Cu1 Mg1 S4 Sn1 [Imma]
functional: r2SCAN
states at the Fermi level: 0.61 per eV per atom

O8 P2 Ti1 Yb1 [C2/m]
functional: r2SCAN+U
states at the Fermi level: 0.34 per eV per atom